crystal  symmetry  system  method  remark  ΔEf [eV per atom]  measured
Pt3Ge2Si2  C2/m  -  HSE06  doubtful: it includes the strain energy of another functional's geometry  -0.56  -
Mn2Pd3Ag4Au2  C2/m  -  HSE06  doubtful: it includes the strain energy of another functional's geometry  -0.26  -
Ru3RhAl4  P4/mmm  -  PBEsol  -  -0.77  -
Mn5FeCo4  P4/mmm  -  optPBE-vdW  doubtful: it includes the strain energy of another functional's geometry  0.00  -
TiSi₂C₃  Imm2  -  HSE06  -  -0.18  -
SnAlZn₂Ba  I4mm  -  rMS-RPBEl  doubtful: it includes the strain energy of another functional's geometry  -0.32  -
GaYO₃  R3̄c  -  LDA  -  -3.00  -
V₅B₂C  I4/mcm  -  HSE06  -  -0.72  -
Al₄CoRhRu₂  R3m  -  SevenNet-0 (machine-learned potential)  -  -0.80  -
Cd₂Mg₂Te₃S  Cm  -  r2SCAN  -  -0.89  -
Cu₂Sb₂Se₅  C2/m  -  PET-OMat-S (machine-learned potential)  doubtful: it includes the strain energy of another functional's geometry  -0.12  -
LaYSiO5  Pc  -  optB86b-vdW  doubtful: it includes the strain energy of another functional's geometry  -3.56  -
Hg₄CdS₂Se₃  Imm2  -  r2SCAN+D3(BJ)  doubtful: it includes the strain energy of another functional's geometry  -0.34  -
Fe₄TeSe₃S₄  Cm  -  r2SCAN  -  -0.29  -
CuIrB  Fdd2  -  r2SCAN  -  -0.21  -
Ti₅Sb  Cmmm  -  PET-MAD-S 1.6 (machine-learned potential)  -  -0.28  -
CsAlSe2  C2/c  -  r2SCAN  -  -1.40  -
MgAuZn2  I-4m2  -  TM  doubtful: it includes the strain energy of another functional's geometry  -0.21  -
Mn₂NbHf  P4/mmm  -  PBEsol  -  -0.17  -
WO2Cl2  Cc  sheet, 1 layer  r2SCAN+rVV10  -  -1.78  -
Nb₃Te₂  I4/mmm  -  vdW-DF3-opt2  doubtful: it includes the strain energy of another functional's geometry  -0.34  -
FrZnAs  P-6m2  -  PET-MAD-S 1.6 (machine-learned potential)  -  -0.52  -
Ga₂PtMgSr  Imm2  -  HSE06  doubtful: it includes the strain energy of another functional's geometry  -0.67  -
YMg₂As₂  P3̄m1  -  r2SCAN  -  -1.04  -
InTa₂Se₂S₂  Imm2  -  r2SCAN  -  -0.99  -
Ti2Ni2Al  P4/mbm  -  PET-OMat-S (machine-learned potential)  -  -0.51  -
stibnite Sb2S3  Pnma  -  LDA  doubtful: it includes the strain energy of another functional's geometry  -0.37  formation enthalpy -36 kcal/mol (298 K)
SnSiGe₂C  Cm  -  BLYP  doubtful: it includes the strain energy of another functional's geometry  0.57  -
CdZnPtPd₃  I4/mmm  -  r2SCAN+SOC  -  -0.33  -
Mo₂ZrSe₄Te₂  Cm  -  vdW-DF3-opt1  doubtful: it includes the strain energy of another functional's geometry  -0.65  -
Pt5PdGe2Si  Amm2  -  PBEsol  -  -0.54  -
MnTa2S6  C2/m  sheet, 1 layer  LDA  doubtful: it includes the strain energy of another functional's geometry  -0.95  -